Computed values

Zn₂SnO₄ (dizinc stannate) [Cmmm], (110) surface, 14.4 Å thin film by DFT (r2SCAN) -> electron affinity χ 4.87 eV [experimental value: Zn2SnO4 (Fd-3m): electron affinity 4.33 eV]
InGaN2, (100) film, about 8 Å thick ({11-20} on the underlying hexagonal axes), with Y for the outermost In by DFT (PBEsol) -> electron affinity χ 2.88 eV
PbCdOCl₂ [P2₁/c], (010) surface, 18.1 Å thin film by hybrid DFT (HSE06) -> electron affinity χ 3.31 eV
Li₂TiN₂ [P3̄m1], (112̄0) surface, 9.1 Å thin film by DFT-LDA -> electron affinity χ 2.61 eV
ZrSeTe [P6₃mc], ultrathin sheet, 2 layers thick by mBEEF -> electron affinity χ 5.10 eV
ordered Cs₁.₅Rb₀.₅KSb [P3m1], (112̄0) surface, 15.4 Å thin film by DFT (r2SCAN) -> electron affinity χ 2.01 eV
CsMgBr3 [P63/mmc], (10-10) surface, 19.6 Å film by DFT (PBEsol) -> electron affinity χ 1.62 eV
K₂Pt [Fm3̄m], (111) surface, 8.6 Å thin film by DFT (r2SCAN) -> electron affinity χ 1.34 eV
La₂PbI₂ [R3̄m], ultrathin sheet, 1 monolayer by r2SCAN+D3(BJ) -> electron affinity χ 4.00 eV
zircon gadolinium orthovanadate, (100) surface, 7.2 Å thin film by DFT (PBEsol) -> electron affinity χ 4.21 eV
BiSe2 [C2/m], sheet, 3 layers by LAK -> electron affinity χ 3.73 eV
ordered Hg₀.₆Zn₀.₄Te [C2], (100) surface, 15.0 Å thin film by DFT (r2SCAN) -> electron affinity χ 4.31 eV
HfP₂O₆F₂ [P3̄m1], ultrathin sheet, 3 layers thick by HSE06+D3 -> electron affinity χ 2.46 eV
ordered GaP₀.₅As₀.₅, slab model of the (110) surface, approximately 10 Å thick by DFT (PBEsol) -> electron affinity χ 4.26 eV
ordered Hg₀.₅Zn₀.₅S [Cm], (010) surface, 5.9 Å thin film by DFT (r2SCAN) -> electron affinity χ 4.21 eV
Cu₂HgGeS₂Te₂ [Fmm2], (110) surface, 8.7 Å thin film by DFT (r2SCAN) (remark: doubtful: the cells may differ in a second way, such as a distortion that only some of them made, so their differences needn't come from the stated change) -> electron affinity χ 4.81 eV